Calculated properties

- Pd8Au2Sn [C2/m]: r2SCAN meta-GGA (remark: metallic, and in good metals electrons carry most of the heat) bulk over shear modulus 3.82, longitudinal sound speed 4.23 km/s, transverse sound speed 1.86 km/s, mean sound speed 2.10 km/s, Debye temperature 250 K, minimum lattice thermal conductivity 0.70 W/(m K)
- YMnAl3 [Pnma]: r2SCAN meta-GGA (remark: metallic, and in good metals electrons carry most of the heat) bulk over shear modulus 1.43, longitudinal sound speed 6.13 km/s, transverse sound speed 3.69 km/s, mean sound speed 4.08 km/s, Debye temperature 457 K, minimum lattice thermal conductivity 1.1 W/(m K)
- AgCu3F7 [P-1]: r2SCAN meta-GGA bulk over shear modulus 2.21, longitudinal sound speed 3.84 km/s, transverse sound speed 2.04 km/s, mean sound speed 2.28 km/s, Debye temperature 291 K, minimum lattice thermal conductivity 0.81 W/(m K)
- Y(OH)2I [P21/m]: r2SCAN+rVV10 bulk over shear modulus 1.62, longitudinal sound speed 3.89 km/s, transverse sound speed 2.27 km/s, mean sound speed 2.51 km/s, Debye temperature 309 K, minimum lattice thermal conductivity 0.80 W/(m K)
- TaMoSe4 [P-6m2]: r2SCAN+rVV10 (remark: metallic, and in good metals electrons carry most of the heat) bulk over shear modulus 1.63, longitudinal sound speed 3.42 km/s, transverse sound speed 1.99 km/s, mean sound speed 2.20 km/s, Debye temperature 236 K, minimum lattice thermal conductivity 0.53 W/(m K)
- La2Ni5Cu5 [Pmmm]: r2SCAN meta-GGA (remark: metallic, and in good metals electrons carry most of the heat) bulk over shear modulus 2.36, longitudinal sound speed 4.89 km/s, transverse sound speed 2.55 km/s, mean sound speed 2.85 km/s, Debye temperature 347 K, minimum lattice thermal conductivity 0.93 W/(m K)
- ScZr5 [P-62m]: r2SCAN meta-GGA (remark: metallic, and in good metals electrons carry most of the heat) bulk over shear modulus 1.90, longitudinal sound speed 5.05 km/s, transverse sound speed 2.81 km/s, mean sound speed 3.13 km/s, Debye temperature 325 K, minimum lattice thermal conductivity 0.72 W/(m K)
- K3Pr(PO4)2 [P21/m]: r2SCAN meta-GGA bulk over shear modulus 2.33, longitudinal sound speed 4.95 km/s, transverse sound speed 2.58 km/s, mean sound speed 2.89 km/s, Debye temperature 353 K, minimum lattice thermal conductivity 0.95 W/(m K)
- Mg2SnF6 [P-31m]: r2SCAN meta-GGA bulk over shear modulus 2.62, longitudinal sound speed 5.45 km/s, transverse sound speed 2.74 km/s, mean sound speed 3.07 km/s, Debye temperature 384 K, minimum lattice thermal conductivity 1.1 W/(m K)
- LiZnPSe4 [I-4]: r2SCAN+rVV10 bulk over shear modulus 2.15, longitudinal sound speed 3.42 km/s, transverse sound speed 1.84 km/s, mean sound speed 2.05 km/s, Debye temperature 211 K, minimum lattice thermal conductivity 0.47 W/(m K)
- Y4ZnSe3 [Pm-3m]: r2SCAN meta-GGA (remark: metallic, and in good metals electrons carry most of the heat) bulk over shear modulus 1.74, longitudinal sound speed 4.87 km/s, transverse sound speed 2.78 km/s, mean sound speed 3.09 km/s, Debye temperature 317 K, minimum lattice thermal conductivity 0.69 W/(m K)
- Hf3O3N2 [Cmcm]: r2SCAN meta-GGA bulk over shear modulus 2.34, longitudinal sound speed 5.79 km/s, transverse sound speed 3.02 km/s, mean sound speed 3.38 km/s, Debye temperature 418 K, minimum lattice thermal conductivity 1.1 W/(m K)